DFT results

formula	symmetry	system	method	remark	result
NbSb3O8	P-1	-	DFT-r2SCAN	-	hydrogenic acceptor ionization energy E_A 22.9 meV; orbit radius of an acceptor-bound hole in the hydrogenic model 8.4 Å; ionisation energy of a hydrogen-like donor 6.6 meV; donor Bohr radius 29.0 Å; ε_static (point-charge screening) 38.7
Ta3W4C3	P-3m1	-	DFT-r2SCAN	-	mean atomic volume 13.4 Å³ per atom
VSbO5	Pnma	-	r²SCAN+U+rVV10	-	ρ 4.42 g/cc; ΔE vs. competing phases -14 meV atom⁻¹
CdMn3Te4	P-43m	-	r²SCAN+rVV10	-	magnetic moment 0.00 Bohr magnetons per atom
BaHf2SnSe2S4	Pmn21	-	r²SCAN+rVV10	-	magnetic moment 0.00 Bohr magnetons per atom
CuMgZnTe3	C2/m	-	r²SCAN+rVV10	the magnetic order is undecided	magnetic moment 0.05 Bohr magnetons per atom
Sr4Ti2GeO10	I4/mmm	-	DFT-HSE06	-	magnetic moment 0.00 Bohr magnetons per atom
OsGe	P213	-	DFT-HSE06	-	calculated minimum direct energy gap 0.99 eV; calculated energy gap including spin-orbit interaction 0.54 eV
Ti13Ir4Pd15N6	Pm-3m	-	DFT-PBEsol	-	ρ 10.31 g/cc; electronic DOS g(E_F) 0.50 per eV per atom
Zr4As3	I-43d	-	DFT-r2SCAN	-	mean atomic volume 19.4 Å³ per atom
Ca4ScGa2AlO10	P21/c	(001)-oriented surface	DFT-PBEsol	-	ionisation energy 5.51 eV
Ir4Si3As2Te3	Pc	(100) surface	r²SCAN+rVV10	may be polar	surface energy 1.51 J m-2
LaAl3Te6	I422	tellurium-site vacancy	the study of a defect in HSE06 (with r²SCAN's lattice and size correction)	-	donor level below the CBM (HSE06) 0.76 eV; min(E_T − E_V, E_C − E_T) for the deepest defect level in HSE06 0.86 eV
Sr16Sn7TeO32	P2/m	(010) surface	DFT-r2SCAN	-	surface energy 0.86 J m-2
Sc3NbCN3	I-43m	-	DFT-r2SCAN	-	mean atomic volume 11.3 Å³ per atom
Tb5Ag2Sb	I4/mcm	(001)-oriented surface	r²SCAN+rVV10	-	work function 3.64 eV